First-principles data

WNb3Ta2C6 (C2/m), (100) surface plane, 14.1 Å thick layer by DFT (PBE) (remark: doubtful: it includes the strain energy of another functional's geometry) → surface energy 3.06 J/m2
Hg2ZnTe3 (Imm2), (010) surface, 20.6 Å film by rSCAN (remark: doubtful: it includes the strain energy of another functional's geometry) → surface energy 0.16 J/m2
CoFe3 (Cmmm), (010) surface plane, 8.1 Å thick layer by EAM (force field) → surface energy 1.60 J/m2
ordered AlP0.8As0.2 (Imm2), (100) surface plane, 7.8 Å thick layer by vdW-DF-cx (remark: doubtful: it includes the strain energy of another functional's geometry) → surface energy 1.12 J/m2
MnP-type platinum monogermanide (Pnma), (100) surface plane, 8.6 Å thick layer by DFT (PBEsol) → surface energy 1.57 J/m2
InTl (R-3m), (11-20) surface plane, 8.7 Å thick layer by DFT (r2SCAN) (remark: doubtful: it includes the strain energy of another functional's geometry) → surface energy 0.34 J/m2
ordered In0.5Ga0.5As (Cm), (010) surface plane, 10.4 Å thick layer by DFT (PBE) (remark: doubtful: it includes the strain energy of another functional's geometry) → surface energy 0.49 J/m2
CoFe2 (Fmmm), (010) surface plane, 7.9 Å thick layer by MEAM (force field) → surface energy 2.28 J/m2
ZnHg3Se2Te2 (Cm), (010) surface plane, 10.9 Å thick layer by DFT (PBEsol) → surface energy 0.19 J/m2
BaYAs (I4/mmm), (100) surface, 8.9 Å film by PET-OMat-S (machine-learned potential) → surface energy -0.05 J/m2
β-AlGaO3 (C2/m), (001) surface plane, 22.4 Å thick layer by DFT (PBEsol) (remark: doubtful: it includes the strain energy of another functional's geometry) → surface energy 2.19 J/m2
CoVB2 (I-4m2), (100) surface plane, 4.4 Å thick layer by DFT (r2SCAN) → surface energy 3.91 J/m2
In (Im-3m), (111) surface, 5.5 Å film by DFT-LDA (remark: doubtful: it includes the strain energy of another functional's geometry) → surface energy 0.49 J/m2; vs lab value: In (I4/mmm): mean surface energy = 0.674 J/m² (high temperature, near melting point)
Ni4MoV (C2/m), (100) surface plane, 4.2 Å thick layer by PET-OMat-S (machine-learned potential) → surface energy 2.27 J/m2
PbSnSTe (R3m), (11-20) surface, 8.6 Å film by r2SCAN+rVV10 (remark: doubtful: it includes the strain energy of another functional's geometry) → surface energy 0.36 J/m2
gallium(III) antimonide (I-4m2), (100) surface plane, 10.9 Å thick layer by DFT (PBEsol) → surface energy 0.39 J/m2
TiAl (P-6m2), (11-20) surface, 8.6 Å film by DFT (PBEsol) (remark: doubtful: it includes the strain energy of another functional's geometry) → surface energy 1.77 J/m2
AgCu2Sn (Cmcm), (001) surface, 6.6 Å film by DFT-LDA (remark: doubtful: it includes the strain energy of another functional's geometry) → surface energy 1.13 J/m2
rhombohedral Sb (R-3m), (11-20) surface, 10.9 Å film by DFT (PBE) → surface energy 0.37 J/m2
InGa2As3 (Cmc21), (010) surface, 3.5 Å film by DFT (r2SCAN) → surface energy 0.47 J/m2
NiIrSi2 (Pmn21), (100) surface plane, 3.5 Å thick layer by PET-OMat-S (machine-learned potential) → surface energy 1.69 J/m2
β-trisilicon tetranitride, (0001) surface plane, 5.8 Å thick layer by PBEsol+D3(BJ) (remark: doubtful: it includes the strain energy of another functional's geometry) → surface energy 3.27 J/m2; vs lab value: Si3N4 (phase not stated): mean surface energy = 1.8 J/m² (clean powder surface)
monoclinic cobalt monogermanide, (100) surface plane, 11.6 Å thick layer by DFT (PBE) → surface energy 1.68 J/m2
zinc-blende ZnSe (F-43m), (110) surface plane, 6.0 Å thick layer by PET-OMAD-S (machine-learned potential) → surface energy 0.43 J/m2; vs lab value: surface energy = 0.6 J/m² ((110) face, fracture energy, fracture experiments)